Calculated properties

crystal  space group  system  theory  remark  result  experimental value
ScTi₂NiO₆  No. 146  -  r²SCAN  -  D_calc 4.635 g/cc; mean nearest-neighbor separation 1.956 Å; unit-cell parameter a 5.148 Å; c-axis length 13.84 Å; mean Ni-site bond distance (CN = 6) 2.098 Å  -
Mg₃S₂Se  No. 44  -  HSE  -  D_calc 2.514 g/cc; mean nearest-neighbor separation 2.469 Å  -
Y3Co2Sn4  P-6  -  r²SCAN  -  D_calc 7.368 g/cc; mean nearest-neighbor separation 2.823 Å; unit-cell parameter a 7.366 Å; c-axis length 4.122 Å; d_avg (Sn site to first-shell neighbours) 2.942 Å  -
Sc2GeTe  I-42d  -  r²SCAN  -  D_calc 3.762 g/cc; mean nearest-neighbor separation 2.685 Å; unit-cell parameter a 6.342 Å; c-axis length 12.74 Å; mean Sc-site bond distance (CN = 4) 2.758 Å  -
Ni₃In₂Bi  No. 191  P6/mmm configuration, 33% heteroatomic pairs  r²SCAN  -  D_calc 9.468 g/cc; mean nearest-neighbor separation 2.655 Å; unit-cell parameter a 5.325 Å; c-axis length 8.780 Å  -
Mg2GeS4  P-3m1  -  r²SCAN  -  D_calc 2.895 g/cc; mean nearest-neighbor separation 2.318 Å; unit-cell parameter a 7.397 Å; c-axis length 6.040 Å; mean Ge-site bond distance (CN = 4) 2.226 Å  -
TiVNi₂Si₄  No. 139  -  r²SCAN  -  D_calc 5.628 g/cc; mean nearest-neighbor separation 2.546 Å  -
FeCoMn₄  No. 11  -  r²SCAN  doubtful  D_calc 7.030 g/cc; mean nearest-neighbor separation 2.556 Å; unit-cell parameter a 4.565 Å; lattice parameter b 5.524 Å; c-axis length 6.273 Å; conventional unit-cell parameter β 92.66 deg  -
GeSb₂S₄  No. 160  -  r²SCAN+rVV10  -  D_calc 4.529 g/cc; mean nearest-neighbor separation 2.640 Å; unit-cell parameter a 3.835 Å; c-axis length 38.37 Å; shortest interatomic distance involving Ge 2.502 Å  -
Ni2SnCuIn2  P-6m2  -  r²SCAN  -  D_calc 8.499 g/cc; mean nearest-neighbor separation 2.623 Å; unit-cell parameter a 4.581 Å; c-axis length 5.690 Å; mean Sn-site bond distance (CN = 11) 2.912 Å  -
anti-La2O3-type Mg₃N₂  -  -  r²SCAN  -  D_calc 2.931 g/cc; mean nearest-neighbor separation 2.120 Å; unit-cell parameter a 3.415 Å; c-axis length 5.659 Å; d_avg (Mg site to first-shell neighbours) 2.229 Å  Mg3N2 (cubic, Ia-3): density 2.71 g/cm³ (298 K)
Sc₆C  No. 162  -  r²SCAN  -  D_calc 2.990 g/cc; unit-cell parameter a 5.758 Å; c-axis length 5.449 Å; d_avg (Sc site to first-shell neighbours) 2.261 Å  -
LuScO₃  No. 161  -  HSE  -  D_calc 7.087 g/cc; mean nearest-neighbor separation 2.089 Å; unit-cell parameter a 5.488 Å; c-axis length 14.44 Å; mean Sc-site bond distance (CN = 6) 2.130 Å  -
KGa6  Pm-3m  -  r²SCAN  -  D_calc 3.531 g/cc; mean nearest-neighbor separation 2.640 Å; unit-cell parameter a 5.992 Å; mean Ga-site bond distance (CN = 5) 2.531 Å  -
TiTa₂NiSi₄  No. 6  -  GGA-PBEsol  -  D_calc 8.407 g/cc; mean nearest-neighbor separation 2.399 Å; unit-cell parameter a 4.897 Å; lattice parameter b 3.697 Å; c-axis length 6.447 Å; conventional unit-cell parameter β 100.6 deg  -
MnGeSe₄  No. 12  ferromagnetic (001) planes stacked antiferromagnetically  rVV10  -  D_calc 5.546 g/cc; mean nearest-neighbor separation 2.518 Å  -